With DFT-PBEsol, we obtain for Cd3ZnSSe3 (P3m1) a shear modulus (VRH average) of 16.37 GPa, a polycrystalline Young's modulus (Hill) of 44.68 GPa, a second-order elastic constant C$_{11}$ of 73.85 GPa, a second-order elastic constant C$_{12}$ of 44.34 GPa and a second-order elastic constant C$_{13}$ of 40.81 GPa.
Calculations on Cs$_2$SrF$_4$ (I4/mmm) with SevenNet-l3i5 (machine-learned potential) yield a shear modulus (VRH average) of 13.87 GPa, a polycrystalline Young's modulus (Hill) of 35.57 GPa, a second-order elastic constant C$_{11}$ of 62.10 GPa, a second-order elastic constant C$_{12}$ of 8.19 GPa, a second-order elastic constant C$_{13}$ of 13.36 GPa and a second-order elastic constant C$_{33}$ of 51.16 GPa.
With PET-OMat-S (machine-learned potential), we obtain for TiFePd$_2$ (I4/mmm) a shear modulus (VRH average) of 69.56 GPa, a polycrystalline Young's modulus (Hill) of 175.9 GPa, a second-order elastic constant C$_{11}$ of 171.2 GPa, a second-order elastic constant C$_{12}$ of 118.4 GPa, a second-order elastic constant C$_{13}$ of 81.93 GPa and a second-order elastic constant C$_{33}$ of 213.0 GPa.
Calculations on SrRu$_2$S$_6$ (P$\bar{3}$1m) with SOGGA11 yield a shear modulus (VRH average) of 47.92 GPa, a polycrystalline Young's modulus (Hill) of 122.5 GPa, a second-order elastic constant C$_{11}$ of 172.2 GPa, a second-order elastic constant C$_{12}$ of 92.67 GPa, a second-order elastic constant C$_{13}$ of 51.91 GPa and a second-order elastic constant C$_{33}$ of 121.1 GPa.
With PET-OMAD-S (machine-learned potential), we obtain for Y$_2$Cu$_4$As$_5$ (I4/mmm) a shear modulus (VRH average) of 43.89 GPa, a polycrystalline Young's modulus (Hill) of 114.1 GPa, a second-order elastic constant C$_{11}$ of 160.1 GPa, a second-order elastic constant C$_{12}$ of 58.16 GPa, a second-order elastic constant C$_{13}$ of 73.97 GPa and a second-order elastic constant C$_{33}$ of 126.1 GPa.
With hybrid DFT (HSE06), we obtain for Lu$_2$CrAlO$_6$ (P4/mmm) (remark: not the ground state) a shear modulus (VRH average) of 128.4 GPa, a polycrystalline Young's modulus (Hill) of 322.8 GPa, a second-order elastic constant C$_{11}$ of 389.1 GPa, a second-order elastic constant C$_{12}$ of 168.1 GPa, a second-order elastic constant C$_{13}$ of 105.3 GPa and a second-order elastic constant C$_{33}$ of 450.9 GPa.
Calculations on Co3Rh5 (P4/mmm) with DFT (r2SCAN) (remark: doubtful) yield a shear modulus (VRH average) of 102.6 GPa, a polycrystalline Young's modulus (Hill) of 266.0 GPa, a second-order elastic constant C$_{11}$ of 379.1 GPa, a second-order elastic constant C$_{12}$ of 92.47 GPa, a second-order elastic constant C$_{13}$ of 183.2 GPa and a second-order elastic constant C$_{33}$ of 283.3 GPa.
With SevenNet-l3i5 (machine-learned potential), we obtain for SrCu3O4 (Pm-3n) a shear modulus (VRH average) of 54.48 GPa, a polycrystalline Young's modulus (Hill) of 145.5 GPa, a second-order elastic constant C$_{11}$ of 212.9 GPa, a second-order elastic constant C$_{12}$ of 114.2 GPa, a second-order elastic constant C$_{44}$ of 58.18 GPa and a Voigt-Reuss-Hill Poisson ratio ν$_{VRH}$ of 0.335.
With SevenNet-0+D3(BJ) (machine-learned potential), we obtain for In$_2$BiAs (P$\bar{4}$m2) (constrained to the In$_2$BiSb lattice) a shear modulus (VRH average) of 11.04 GPa, a polycrystalline Young's modulus (Hill) of 28.79 GPa, a second-order elastic constant C$_{11}$ of 37.57 GPa, a second-order elastic constant C$_{12}$ of 14.47 GPa, a second-order elastic constant C$_{13}$ of 19.31 GPa and a second-order elastic constant C$_{33}$ of 39.55 GPa.
With PET-MAD-S 1.6 (machine-learned potential), we obtain for Sr2CoVO6 (Fm-3m) a shear modulus (VRH average) of 114.0 GPa, a polycrystalline Young's modulus (Hill) of 283.8 GPa, a second-order elastic constant C$_{11}$ of 304.7 GPa, a second-order elastic constant C$_{12}$ of 125.0 GPa, a second-order elastic constant C$_{44}$ of 133.8 GPa and a Voigt-Reuss-Hill Poisson ratio ν$_{VRH}$ of 0.244.
Calculations on BeMg$_2$SSe$_2$ (Imm2) with PET-OMAD-S (machine-learned potential) yield a shear modulus (VRH average) of 20.54 GPa, a polycrystalline Young's modulus (Hill) of 55.10 GPa, a Voigt-Reuss-Hill Poisson ratio ν$_{VRH}$ of 0.341, a longitudinal sound speed in the polycrystalline material of 5.184 km/s, a transverse elastic wave velocity in the polycrystal of 2.544 km/s and a θ$_D$ from elastic constants of 305.4 K.
With r2SCAN+D3(BJ), we obtain for ZrP$_2$O$_6$Cl$_2$ (P$\bar{3}$m1) a shear modulus (VRH average) of 36.53 GPa, a polycrystalline Young's modulus (Hill) of 88.11 GPa, a second-order elastic constant C$_{11}$ of 158.9 GPa, a second-order elastic constant C$_{12}$ of 56.19 GPa and a second-order elastic constant C$_{13}$ of 23.43 GPa.
Calculations on PbCu4SiS4Se2 (Cm) with PET-MAD-S 1.6 (machine-learned potential) yield a shear modulus (VRH average) of 20.65 GPa, a polycrystalline Young's modulus (Hill) of 55.92 GPa, a Voigt-Reuss-Hill Poisson ratio ν$_{VRH}$ of 0.354, a longitudinal sound speed in the polycrystalline material of 4.165 km/s, a transverse elastic wave velocity in the polycrystal of 1.978 km/s and a θ$_D$ from elastic constants of 242.7 K.
With PET-OMAD-S (machine-learned potential), we obtain for MgZrGa$_6$ (Cm) a shear modulus (VRH average) of 27.85 GPa, a polycrystalline Young's modulus (Hill) of 75.01 GPa, a frequency of the highest optical mode at Γ in the computed cell of 258.8 cm^-1, an energy per atom referenced to the P4/mmm atomic arrangement of -1.197 meV atom⁻¹, a Voigt-Reuss-Hill Poisson ratio ν$_{VRH}$ of 0.347 and a longitudinal sound speed in the polycrystalline material of 4.253 km/s.
With PET-OMat-S (machine-learned potential), we obtain for Cu$_4$AgAl$_5$ (P4/mmm) a shear modulus (VRH average) of 24.54 GPa, a polycrystalline Young's modulus (Hill) of 68.36 GPa, a second-order elastic constant C$_{11}$ of 143.9 GPa, a second-order elastic constant C$_{12}$ of 92.06 GPa, a second-order elastic constant C$_{13}$ of 96.74 GPa and a second-order elastic constant C$_{33}$ of 109.1 GPa.
With SevenNet-l3i5 (machine-learned potential), we obtain for BaAg$_2$TiTeS$_2$Se (P1) a shear modulus (VRH average) of 6.93 GPa, a polycrystalline Young's modulus (Hill) of 18.62 GPa, a Voigt-Reuss-Hill Poisson ratio ν$_{VRH}$ of 0.343, a longitudinal sound speed in the polycrystalline material of 2.458 km/s, a transverse elastic wave velocity in the polycrystal of 1.201 km/s and a θ$_D$ from elastic constants of 130.7 K.
With PET-OMat-S (machine-learned potential), we obtain for CoAlSn (Pnma) a shear modulus (VRH average) of 56.56 GPa, a polycrystalline Young's modulus (Hill) of 142.2 GPa, a Voigt-Reuss-Hill Poisson ratio ν$_{VRH}$ of 0.257, a longitudinal sound speed in the polycrystalline material of 5.075 km/s, a transverse elastic wave velocity in the polycrystal of 2.901 km/s and a θ$_D$ from elastic constants of 374.3 K.
Calculations on Hf$_2$Ni$_4$ZnGa (P$\bar{3}$m1) with PET-OMat-S (machine-learned potential) yield a shear modulus (VRH average) of 61.92 GPa, a polycrystalline Young's modulus (Hill) of 164.3 GPa, a second-order elastic constant C$_{11}$ of 247.0 GPa, a second-order elastic constant C$_{12}$ of 126.7 GPa, a second-order elastic constant C$_{13}$ of 105.5 GPa and a second-order elastic constant C$_{33}$ of 254.4 GPa.
Calculations on RhPd5 (Cmmm) with PET-OMat-S (machine-learned potential) yield a shear modulus (VRH average) of 55.11 GPa, a polycrystalline Young's modulus (Hill) of 148.6 GPa, a Voigt-Reuss-Hill Poisson ratio ν$_{VRH}$ of 0.348, a longitudinal sound speed in the polycrystalline material of 4.504 km/s, a transverse elastic wave velocity in the polycrystal of 2.175 km/s and a θ$_D$ from elastic constants of 294.6 K.
Calculations on PdSiS (Pca21) with PET-OMat-S (machine-learned potential) yield a shear modulus (VRH average) of 59.19 GPa, a polycrystalline Young's modulus (Hill) of 151.6 GPa, a Voigt-Reuss-Hill Poisson ratio ν$_{VRH}$ of 0.280, a longitudinal sound speed in the polycrystalline material of 5.918 km/s, a transverse elastic wave velocity in the polycrystal of 3.271 km/s and a θ$_D$ from elastic constants of 424.8 K.
With MACE-MPA-0 (machine-learned potential), we obtain for Zr$_3$Hf$_2$TiGe$_2$P (Ama2) a shear modulus (VRH average) of 80.33 GPa, a polycrystalline Young's modulus (Hill) of 204.9 GPa, a frequency of the highest optical mode at Γ in the computed cell of 343.7 cm^-1, a relative energy taking the Amm2 atomic ordering with 67% unlike-species pairs as zero of 7.287 meV atom⁻¹, a Voigt-Reuss-Hill Poisson ratio ν$_{VRH}$ of 0.276 and a longitudinal sound speed in the polycrystalline material of 5.511 km/s.
Calculations on Y$_3$AsOS$_2$ (C2/m) with MACE-MPA-0 (machine-learned potential) yield a shear modulus (VRH average) of 36.62 GPa, a polycrystalline Young's modulus (Hill) of 92.68 GPa, a Voigt-Reuss-Hill Poisson ratio ν$_{VRH}$ of 0.265, a longitudinal sound speed in the polycrystalline material of 5.036 km/s, a transverse elastic wave velocity in the polycrystal of 2.846 km/s and a θ$_D$ from elastic constants of 335.7 K.
With PET-OMAD-S (machine-learned potential), we obtain for Al$_2$Mo$_5$ (C2/m) a shear modulus (VRH average) of 81.23 GPa, a polycrystalline Young's modulus (Hill) of 215.3 GPa, a Voigt-Reuss-Hill Poisson ratio ν$_{VRH}$ of 0.325, a longitudinal sound speed in the polycrystalline material of 6.119 km/s, a transverse elastic wave velocity in the polycrystal of 3.115 km/s and a θ$_D$ from elastic constants of 420.2 K.
Calculations on Ag4Zn2Si2SeSTe6 (P1) with MACE-MPA-0 (machine-learned potential) yield a shear modulus (VRH average) of 12.98 GPa, a polycrystalline Young's modulus (Hill) of 35.09 GPa, a Voigt-Reuss-Hill Poisson ratio ν$_{VRH}$ of 0.352, a longitudinal sound speed in the polycrystalline material of 3.260 km/s, a transverse elastic wave velocity in the polycrystal of 1.558 km/s and a θ$_D$ from elastic constants of 169.8 K.